First-principles data

Q: What does ωB97M-V/SMD//B3LYP-D4 with 12 explicit outer waters give for the water-solvated [Cu(H<sub>3</sub>SiO<sub>4</sub>)(H<sub>2</sub>O)] complex (linear, singlet, ligand bound by 1 O, protonated at O ×3; ligand, in any protonation state: silicate)?
A: The Σq_IAO(outer H2O) is 0.05 e.

Task: estimate the CCSD(T)//ωB97X-D3(BJ) result for gas-phase negative ion formation via e⁻ + CdCl<sub>2</sub> → CdCl + Cl⁻ (remark: not checked against measurements).
Answer: thermodynamic energy threshold E<sub>thr</sub> at 0 K 0.34 eV

Task: estimate the transition-state theory on optB88-vdW//r2SCAN+rVV10 result for the reaction [O]* + MoCl5 → Cl* + [O]MoCl4* at a full inhibitor layer of CF3COOH (bound by CF3COOH → C2OF3* + O* + ½ H2; 3.4 per nm²) on bare W(110) surface (1.48 nm² cell, gas at 10 Pa) (remark: not checked against measurements; other bonds change too; the product can fall back, so it assumes a further step that takes 1 s; with estimated vibrations).
Answer: log10(net TOF / s⁻¹) at 250 °C, without competing reactions 1.5, log10(net TOF / s⁻¹) at 400 °C, without competing reactions -2.0 and log10(net TOF / s⁻¹) at 550 °C, without competing reactions -4.1

Task: estimate the HSE06 result for diffusion of the pair of substitutional As and a vacancy on Si sites in bulk diamond-cubic Si (charge 0) (remark: not checked against measurements).
Answer: diffusion barrier 1.17 eV

Q: What does PBEsol give for the band of the bend of OH bonded to two Hf (mixed with the antisymmetric Hf-O stretch of O bonded to three Hf; the 3rd highest in wavenumber of 5 such; one mode per cell) at the reacting site after the step O-HfCl3* + H2O → O-HfCl2(OH)* + HCl (earlier: HfCl4 binds at O-H and loses Cl as HCl) on hydroxylated (-111) surface of monoclinic HfO<sub>2</sub> with 2.3 terminal OH/nm² and 2.3 bridging OH/nm² (1.3 nm² cell) (remark: not checked against measurements; the product may have lower forms)?
A: The per-cell infrared absorption intensity for light polarized normal to the surface is 0.0 km/mol.

Q: What does harmonic transition-state theory on RPBE//rev-vdW-DF2 give for the reaction Ru(PhEt)(chd)* + O* → Ru(cyclo[CH2CHCHCHCHCH])(PhEt)* + OH* on Ru(0001) precovered with 5.0 O per nm² (1.59 nm² cell, PhEt: ethylbenzene, chd: 1,3-cyclohexadiene) (remark: may be too fast, as any rise to the separated fragments isn't counted)?
A: The log10 k<sub>fwd</sub> (s⁻¹ per site, unit coverages) at 200 °C is -3.9, the log10 k<sub>fwd</sub> (s⁻¹ per site, unit coverages) at 300 °C is -0.9 and the log10 k<sub>fwd</sub> (s⁻¹ per site, unit coverages) at 400 °C is 1.3.

Task: estimate the r2SCAN+rVV10 result for cluster of 2 Cu atoms on Ag(111) (lowest flat-lying form).
Answer: shortest Cu-Cu distance in the cluster 2.42 Å, distance to the nearest surface Ag atom 2.51 Å, overall charge state of the cluster from Bader charge analysis 0.08 e, Σm_Hirshfeld over the cluster atoms (spin only) 0.0 Bohr magnetons and adhesion energy relative to the free cluster frozen in its supported geometry (positive = bound) 3.71 eV

Q: What does r2SCAN+rVV10 give for one Ar atom in sp²-bonded amorphous BN (at one cell's lowest site, centred 2.85 Å from the nearest atom of the undisturbed glass, closest contact Ar to B 3.09 Å) (remark: not checked against measurements; the glass is a bond-switching model; bonds of the glass change; counted from a lower form of the glass)?
A: The incorporation energy relative to the isolated gas species (negative if bound) is -0.23 eV and the zero-point correction to the dissolution energy is 0.02 eV.